Simulation summary

Cu<sub>3</sub>Ac<sub>3</sub>Sb<sub>4</sub> (#220) by r2SCAN => net moment 0.00 μB/atom
NiLa (#63) by r2SCAN => energy of formation -0.26 eV/atom; vs experiment: formation enthalpy = -49.6 kJ/mol (CrB type)
PtLa<sub>2</sub>O<sub>2</sub> (#139) by HSE06 => net moment 0.00 μB/atom
AlNiYSi (#63) by r2SCAN => share of sunlight that a flat surface absorbs 44 %, plasmonic quality −ε1/ε2 at 633 nm 0.00, reflectance at 633 nm 45 %
W<sub>3</sub>LiO<sub>9</sub> (#123) by r2SCAN => density 6.93 g/cm³, energy above competing phases 67 meV/atom, cohesive energy 6.20 eV/atom, states at Fermi level 0.13 per eV per atom
Y<sub>2</sub>S (#129) by r2SCAN => energy of formation -1.50 eV/atom
Li2Ba3Au4 (I4/mmm) by r²SCAN, for the best-conducting or the mean polarisation => energy of the lowest plasmon for the best-conducting or the mean polarisation 2.73 eV
KRbGe<sub>2</sub>I<sub>6</sub> (#146) by HSE06 => computed least direct gap 2.07 eV, computed band gap with spin-orbit coupling 1.93 eV
Rb2GaAlF6 (Fm-3m) by r²SCAN, of the electrons alone, at long wavelengths => refractive index 1.549, birefringence 0.000
SrSb<sub>3</sub> (#225), wavelength: 532, thickness: 10 by PBEsol, for the best-conducting or the mean polarisation => energy of the lowest plasmon for the best-conducting or the mean polarisation 13.61 eV
Cu<sub>2</sub>KS<sub>2</sub> (#139) by r2SCAN => phonon-limited resistivity at 300 K along the best direction in r2SCAN 36.08 μΩ cm, ratio of the highest to the lowest resistivity by direction in r2SCAN 5.35, phonon-limited resistivity at 77 K by Ziman's formula in r2SCAN 7.81 μΩ cm, rise of the phonon-limited resistivity with temperature at 300 K 0.37 % per K, Drude lifetime of the electrons at 300 K in r2SCAN 14.9 fs, plasma energy in r2SCAN 2.58 eV
LiSi2P5 (C2/m) by r²SCAN+rVV10 => energy of formation -0.27 eV/atom
Zn<sub>3</sub>Li<sub>4</sub>Na<sub>3</sub>Cl<sub>13</sub> (#173) by r2SCAN => static permittivity 5.5
Al<sub>2</sub>RhMn (#123) by r2SCAN => energy of formation -0.71 eV/atom
Be<sub>2</sub>SrN<sub>2</sub> (#140) by r²SCAN+rVV10 => mean electron mass 0.42 m_e
Li3Cu3Nb2S8 (I213) by r2SCAN => density 2.89 g/cm³, cohesive energy 4.31 eV/atom